Computed values

When SiC (F-43m) (in biaxial tension in (111), equal strains in the plane, free along its normal) is calculated with r2SCAN, the strain energy (at 0.8% biaxial strain) is 2.5 meV/atom, the strain energy (at 2% biaxial strain) is 15.2 meV/atom, the strain energy (at 4% biaxial strain) is 57.9 meV/atom, the strain energy (at 6% biaxial strain) is 124.2 meV/atom, the strain energy (at 8% biaxial strain) is 210.2 meV/atom and the strain energy (at 10% biaxial strain) is 312.5 meV/atom.
When S on N's site in wurtzite AlN (P63mc) (net spin 0 μB at charge +1 and 1 μB at charge 0) is calculated with r2SCAN, the mass-weighted displacement ΔQ between the charge states (+1/0) is 1.88 amu^½ Å and the largest displacement of an atom between the charge states (+1/0) is 0.21 Å.
When the etch step *Pd + *Cl → PdCl(g) (the Pd is an adatom, and takes Cl from the terrace) on Pd(111) with 1.0 Cl/nm² on the terrace (surface unit cell of 1.05 nm²) is calculated with RPBE//r2SCAN+rVV10 (remark: not checked against measurements; its electronic state is in doubt; the open-shell product is less sure; the saddle may be that of another motion), the overall barrier (largest rise from any state to a later one, desorption included) is 1.84 eV.
When Be on Ga's site next to a vacancy of Ga in wurtzite GaN (P63mc) (net spin 2 μB at charge +2 and 1 μB at charge +1) is calculated with DD-r2SCAN (remark: the same atoms are lower as another defect; such barriers missed their lab check, and real ones can be far lower), the Marcus capture barrier (electron capture at charge +2) is 1.54 eV and the Marcus capture barrier (hole capture at charge +1) is 0.01 eV.
When the aqueous cleavage of the Si-O bond of Si(CH2CH2CF3)(OH)2-OSiH3 (a cluster model of a low-k film or a silane's monolayer) by HF2⁻ (3 further explicit waters, etchant at 1 mol/L, associative path) is calculated with r2SCAN-D4/SMD//B3LYP-D4 (remark: this method missed its lab check), the Gibbs energy of the reactant complex relative to the separated reactants (25 °C) is 8.5 kJ/mol, the Gibbs energy of the first transition state relative to the separated reactants (Si-F forms, 25 °C) is 54.6 kJ/mol, the Gibbs energy of the intermediate relative to the separated reactants (adduct, 25 °C) is 42.4 kJ/mol, the Gibbs energy of the second transition state relative to the separated reactants (Si-O breaks and H transfer, 25 °C) is 44.0 kJ/mol and the Gibbs energy of the product complex relative to the separated reactants (25 °C) is 5.4 kJ/mol.
We ran r2SCAN with HSE06 band edges on silicon on the aluminum site in ordered Ga0.75Al0.25P (P-43m) (ordered phase of the alloy) (remark: this method missed its lab check) and found that its highest stable charge is 1 e and its lowest stable charge is 0.00 e.
We ran TASK on interstitial C near the interface of nitrided SiO2 on 4H-SiC(11-20) (0.9 Å into the amorphous SiO2 from interface 2, bonded to 1 N at charge +2, bonded to 1 H + 1 O + 2 Si at charge -2) (remark: one site in one model; the same calculation in HSE06 missed its lab check) and found that its effective correlation energy U (charge +1) is 0.40 eV.
When Nb segregant at the coincidence interface between Rh(111) and β-Si3N4(0001) (one solute per 1.56 nm² of interface, lattice-matched at 25:3 surface cells with a 30° twist, mismatch strain of 2% and 2% taken up by Si3N4) is calculated with PBEsol (remark: the same calculation in r2SCAN missed its lab check; an idealized interface, with no sites tried inside the Si3N4; the fracture surfaces are metastable; includes a transfer of charge that parted faces wouldn't have), the Rice-Wang change in the work of separation per solute atom (negative if embrittling) (solute on the Si3N4 fracture surface) is 2.47 eV.
When one triplet O2 molecule in amorphous Y2O3 network is calculated with r2SCAN on r2SCAN+rVV10 geometries (remark: not checked against measurements; a learned potential made the glass; the search can miss sites where the gas takes an electron or reacts; in some cells counted from a lower form of the glass, or the gas is partly an ion, which semilocal DFT favours, or some of the gas's spin passes to the glass, or another electronic state may be lower), the solution energy at the lowest site (from the free gas, negative if bound, median over 5 cells) is 0.42 eV.
We ran rev-vdW-DF2 on a bilayer of α-In2Se3-type Al2Se3 (fourfold side down) on α-In2Se3-type Al2Se3 (fourfold side up) sliding from AcBbA BaAcB to AcBbA CbBaC stacking (bottom-up stacking notation, uppercase anions) (remark: not checked against measurements) and found that its lattice constant (fixed at the lone layer's) is 3.765 Å.
We ran r2SCAN+rVV10 on a Sn atom (in C3H9Sn; bonded to 3 C, and to O of the surface) of the adsorbed product of the step O-H* + SnMe4 → O-SnMe3* + CH4 on hydroxylated w-ZnO(0001) with a bridging OH coverage of 5.6 nm⁻² (0.92 nm⁻² coverage) (remark: the slab has an unscreened polarization field; the product may have lower forms) and found that its shortest bond length Sn-C is 2.15 Å, its longest bond length Sn-C is 2.16 Å, its bond length Sn-O (to the surface) is 1.97 Å and its height above the adsorbate-free surface's top heavy atom is 1.8 Å.
When the reaction Si-O + HBr → Si-Br + H-O of one molecule with one Si-O bond in amorphous Hf2Si2O5N2 network (for the bond with the lowest-energy transition state found) is calculated with r2SCAN on r2SCAN+rVV10 geometries (remark: barely checked against measurements; a learned potential made the glass; probably about 0.2 eV too low, to judge by coupled cluster on molecules; the search is unsure in glasses with a metal; the molecule may have easier ways to react; the attacked bond doesn't fully break; includes the molecule's move from another atom, where it may react more easily), the activation barrier (from the molecule's lowest state beside the bond) is 0.42 eV.
We ran r2SCAN on the recoil ejection of HfCl4 from the surface of amorphous HfO2 with 6.7 OH per nm², then modified (OH replaced by Cl: 6.7 per nm²) (kick along the outward normal to the group HfCl4 as a whole with ligands that it shared with its neighbours, which has 2 Hf-O and 4 Cl-Hf bonds to the surface and whose Hf lies 2.37 Å below the highest atom, 1.19 nm² cell at 0 K) (remark: not checked against measurements; a learned potential made the glass) and found that its frozen-atom removal energy (to take neutral HfCl4 far away with every atom frozen) is 13.09 eV.
We ran HSE06 on r2SCAN geometries on an O atom (bonded to 2 In and 2 Zn; 2.62 Å from the defect) at an O vacancy holding one H (charge -1; as H on metal; the missing O was bonded to 1 In and 2 Zn; nearest metals Zn at 1.6 Å, Zn at 1.8 Å, In at 1.8 Å, In at 2.8 Å and Zn at 2.8 Å) in a-InGaZnO (In:Ga:Zn = 1:1:4) (remark: such values missed their lab check; a learned potential made the glass; metals trap two of the electrons, and in HSE06 such forms are almost never as stable as charge +1) and found that its quadrupole coupling C_Q of ¹⁷O is -2.32 MHz.
When an additional B atom in a-W2N (averaged over cells, excluding ZPE) is calculated with PBEsol on rescaled r2SCAN geometries (remark: not checked against measurements; a cell of the glass isn't fully settled; the settled glass's own saddles weren't calculated, which makes the barrier unsure; for H in metallic glasses such barriers are mostly above the measured ones; a learned potential made the glass), the activation energy of permeation (per atom, from α-rhombohedral B) is 1.53 eV.
We ran PBEsol ΔSCF on r2SCAN+rVV10 geometries on a surface Ga atom (bonded to 3 O, and to Cl of the adsorbate; 0.1 Å above the adsorbate-free surface's top heavy atom; Ga-O 1.81 to 1.91 Å, Ga-adsorbate Cl 2.22 Å) beside reacted ZrCl4 (split into Cl3Zr (on Ga and O) and Cl (on Ga)) on bare β-Ga2O3(010) (coverage 0.73 per nm²) (remark: its lab check passed, but had no case like this; the surface is metastable, as it has a lower form; other products may be lower) and found that its core-level Ga 2p3/2 binding-energy shift (relative to the substrate's own line) is 0.67 eV.
We ran r2SCAN on a Si₂Ge-back-bonded Ge dangling bond near the interface of SiO2 with strain-free Si0.5Ge0.5(001) (0.5 Å into the Si0.5Ge0.5 from interface 2, total charge 0, reaction: Ge-H + H′2 → Ge-H′ + HH′) (remark: one path at one site in one model; only H's modes are counted; the same calculation in HSE06 missed its lab check) and found that its zero-point correction to the forward barrier (with hydrogen) is -0.022 eV, its zero-point correction to the forward barrier (with deuterium) is -0.016 eV, its zero-point correction to the reverse barrier (with hydrogen) is -0.021 eV, its zero-point correction to the reverse barrier (with deuterium) is -0.015 eV, its zero-point correction to the reaction energy (with hydrogen) is -0.002 eV and its zero-point correction to the reaction energy (with deuterium) is -0.001 eV.
When InGaZnO4 (R3m) with Ge on 4% of the Ga sites (4.9×10²⁰ cm⁻³) (crystal with Ga and Zn in separate layers, periodic array of neutral dopants, at the undoped r2SCAN lattice, no spin-orbit coupling) is calculated with r2SCAN (remark: not checked against measurements), the number of free electrons per dopant is 1.
We ran r2SCAN on Co substituting for Ni at the Σ3 (111)[1-10] symmetric tilt grain boundary in CsCl-type NiAl (3.52 solute atoms per nm²) (remark: the functionals differ on the solute's moment) and found that its magnetic moment of the Co solute is 0.93 μB.
We ran PBEsol on t-phase HfO2 (P42/nmc) with 6.25% La (cation-site basis) and 1.56% compensating O vacancies (O-site basis) (film constrained in plane to the (001) net of the polar phase, biaxially strained by 0%, own lowest-energy orientation, alloy modeled by one Hf30La2O63 SQS) (remark: not checked against measurements; the tetragonal cell is distorted, and is tetragonal only on average) and found that its shortest edge of the pseudocubic cell is 5.044 Å, its middle edge of the pseudocubic cell is 5.127 Å and its longest edge of the pseudocubic cell is 5.259 Å.
We ran LAK on r2SCAN geometries on a Ga atom (bonded to 4 O at 1.83 to 1.90 Å) (the 3rd highest in coupling of 3 such) in amorphous oxide of Ga and Zn in the atomic ratio 5:1 (sample 7, generated by quenching, no defect introduced) (remark: such values missed their lab check; a learned potential made the glass) and found that its quadrupole coupling C_Q of ⁷¹Ga is -17.8 MHz.
When Au on Si's site next to interstitial Na in diamond cubic Si (Fd-3m) (charge +1, spin 1/2, about Cs symmetry, nucleus: Au with 4 Si at 2.42 to 2.49 Å and 1 Na at 2.68 Å, part of the defect, 2.42 Å from the atom with the most spin) is calculated with DD-PBE0 on HSE06 geometries (remark: the ground state is unsure), the net spin on the atom (in its Voronoi cell) is 0.144 electrons.
When gas-phase TiCl4⁺ production via e⁻ + TiCl4(AsH3) → TiCl4⁺ + AsH3 + 2e⁻ is calculated with CCSD(T)//ωB97X-D3(BJ) (remark: not checked against measurements; some of this molecule's thresholds have a large triples correction), the thermochemical threshold energy at 0 K is 11.40 eV.
We ran r2SCAN-D4/SMD//B3LYP-D4 on the aqueous cleavage of the Si-O bond of Si-OH at a corner of the cage Si4O6, whose other corners bear H (a cluster model of SiO2) by HF2⁻ (3 additional explicit water molecules, 1 M etchant, associative mechanism) (remark: this method missed its lab check) and found that its Gibbs energy barrier at 25 °C (largest rise from the reactants or any minimum reached first) is 29.6 kJ/mol and its log10 of the Eyring rate per bond in s⁻¹ (25 °C, 1 mol/L of etchant) is 7.6.
We ran r2SCAN on an O atom (bonded to 3 In and 1 Ga; 2.42 Å from the defect) at an O vacancy (charge +2; the missing O was bonded to 2 In and 2 Ga; nearest metals Ga at 2.3 Å, Ga at 2.3 Å, In at 2.4 Å, In at 2.4 Å and In at 3.6 Å) in amorphous oxide of In and Ga in the atomic ratio 2:1 (remark: not checked against measurements; a learned potential made the glass; without the cell's charged background, about 0.2 eV higher per unit of positive charge; with the core hole its sign may differ) and found that its initial-state O 1s binding-energy shift (relative to its element's mean in the defect-free film) is 0.67 eV and its initial-state O 1s binding-energy shift (relative to the same atom without the defect) is 0.78 eV.
We ran HSE06 on substitutional palladium in cubic diamond (carbon) (lowest-energy configuration for each charge state) and found that its relaxation volume (charge -1, Fermi level at the valence band top) is 13.3 Å³, its relaxation volume (charge -1, Fermi level at the conduction band bottom) is 12.4 Å³, its slope of the formation energy with tensile biaxial strain in the (001) plane (charge -1, Fermi level at the valence band top) is -687 meV/% and its slope of the formation energy with tensile strain under uniaxial stress along [110] (charge -1, Fermi level at the valence band top) is -340 meV/%.
We ran r2SCAN+rVV10 on rev-vdW-DF2 geometries on an ordered monolayer of C6H6O (R-OH → RO* + ½ H2, R = phenyl) on bare Ta(110) (remark: this kind of calculation missed its lab check; at one density or more, a ring has leant over, and binds through its carbons) and found that its packing density with the lowest energy per molecule (out of 3.72, 4.35 and 5.21) is 3.72 molecules/nm².
We ran HSE06 on V_Ga + H near the SiO2/GaN interface (polar faces) (at a depth of 3.3 Å in GaN, measured from interface 1 between its Ga face (0001) and SiO2) (remark: one site in one model; the defect moves or rebonds away from this site; not checked against measurements) and found that its binding energy (positive if bound) relative to a free H atom (charge +3 before and after) is 3.63 eV and its binding energy (positive if bound) relative to a free H atom (charge +2 before and after) is 3.59 eV.
When vanadium on the gallium site in gallium antimonide (lowest-energy configuration for each charge state) is calculated with HSE06 (remark: not checked against measurements), the transition level above the valence band top at a hydrostatic volume change of -1.5% (0/-1) is 0.557 eV, the transition level above the valence band top at a hydrostatic volume change of +1.5% (0/-1) is 0.537 eV, the transition level above the valence band top at -2% biaxial strain in the (001) plane in the most favourable orientation (0/-1) is 0.455 eV, the transition level above the valence band top at +2% biaxial strain in the (001) plane in the most favourable orientation (0/-1) is 0.346 eV, the transition level above the valence band top at -1% strain under uniaxial stress along [110] in the most favourable orientation (0/-1) is 0.478 eV and the transition level above the valence band top at +1% strain under uniaxial stress along [110] in the most favourable orientation (0/-1) is 0.476 eV.
When the gas-phase dissociation Co(vtms)(CO)2(NO) → Co(vtms)(CO)(NO) + CO (vtms: vinyltrimethylsilane) is calculated with r2SCAN-D4//ωB97X-D3(BJ) (remark: not checked against measurements), the bond dissociation energy at 0 K is 1.42 eV.
We ran r2SCAN with a full core hole on an O atom (neighbours Zn at 1.90 Å (which has 4 O), Zn at 2.07 Å (4 O), In at 2.24 Å (5 O), In at 2.26 Å (6 O)) in amorphous oxide of In and Zn in the atomic ratio 1:2 (sample 4, generated by quenching, no defect introduced, smeared by 1 eV, energy axis anchored to the peak position measured for ZnO) (remark: not checked against measurements; a learned potential made the glass) and found that its peak cross-section of the O K-edge absorption (1st of 3 peaks) is 0.96 Mb, its peak cross-section of the O K-edge absorption (2nd of 3 peaks) is 0.88 Mb and its peak cross-section of the O K-edge absorption (3rd of 3 peaks) is 0.39 Mb.
When Al(C2H5)F adsorbed on Al/Ru-terminated RuAl(110) is calculated with optB88-vdW//rev-vdW-DF2 (remark: the same calculation in rev-vdW-DF2 missed its lab check), the formation energy (against Al(s), CH4(g), HF(g) and H2(g)) is -1.79 eV.